{"compound": "Ca4PbTe5 (calcium lead telluride)", "space_group": "I4/mmm, no. 139", "system": "(001)-oriented surface, film thickness 15.8 Å", "method": "LDA", "E_vac − E_CBM [eV]": 3.58}
{"compound": "Y4N2STe2(110)", "space_group": "C2/m, no. 12", "system": "film thickness 11.1 Å", "method": "HSEsol+SOC", "E_vac − E_CBM [eV]": 3.02}
{"compound": "HgGeSe(11-20)", "space_group": "P3m1, no. 156", "system": "film thickness 5.9 Å", "method": "r²SCAN", "E_vac − E_CBM [eV]": 3.77}
{"compound": "Pb4SnSe2Te3", "space_group": "Imm2", "system": "(100) surface, 8.9 Å film", "method": "HSE", "E_vac − E_CBM [eV]": 3.63}
{"compound": "KLi2F3 (potassium lithium fluoride)", "space_group": "I4/mmm, no. 139", "system": "(100)-oriented surface, film thickness 5.6 Å", "method": "r2SCAN+D3(BJ)", "E_vac − E_CBM [eV]": 0.57}
{"compound": "Na2TlPO4", "space_group": "I-42m", "system": "(100) surface, 14.1 Å film", "method": "GGA-PBEsol", "E_vac − E_CBM [eV]": 3.28}
{"compound": "scheelite-type LuPO4(001)", "system": "film thickness 11.0 Å", "method": "HSE", "E_vac − E_CBM [eV]": 1.74}
{"compound": "Mg2ZnO3 (magnesium zinc oxide)", "system": "film, in (001) orientation,, slab thickness ca. 13 Å, Miller indices {100} in the underlying cubic lattice, Cd substitution at the outermost Zn positions", "method": "HSE", "E_vac − E_CBM [eV]": 2.04}
{"compound": "Cd2SnGeP4", "space_group": "I-4", "system": "(100) surface, 5.8 Å film", "method": "HSE", "E_vac − E_CBM [eV]": 3.64}
{"compound": "HNiOCl(11-20)", "space_group": "P6_3mc, no. 186", "system": "film thickness 5.0 Å", "method": "GGA-PBEsol", "E_vac − E_CBM [eV]": 5.83}
{"compound": "AgTlI2 (silver thallium iodide)", "space_group": "I4/mcm, no. 140", "system": "(100)-oriented surface, film thickness 12.3 Å", "method": "HLE17", "E_vac − E_CBM [eV]": 5.05}
{"compound": "B4P3As(11-20)", "space_group": "P3m1, no. 156", "system": "film thickness 8.1 Å", "method": "HSE", "E_vac − E_CBM [eV]": 4.26}
{"compound": "Cs2ThH2S4", "space_group": "P-1", "system": "(110) surface, 13.1 Å film", "method": "r²SCAN", "E_vac − E_CBM [eV]": 1.93}
{"compound": "CsHS2O7", "space_group": "P-1", "system": "(001) surface, 8.6 Å film", "method": "HISS+SOC", "E_vac − E_CBM [eV]": 1.09}
{"compound": "CoSnF6", "space_group": "R-3", "system": "(10-10) surface, 4.5 Å film", "method": "GGA-PBEsol", "E_vac − E_CBM [eV]": 6.26}
{"compound": "Sn3S2Se4", "system": "neutral tin antisite on the selenium site (site 2 of 2) in a sheet, 27-atom simulation cell", "method": "GGA-PBEsol", "remark": "doubtful", "E_vac − E_CBM [eV]": 4.83}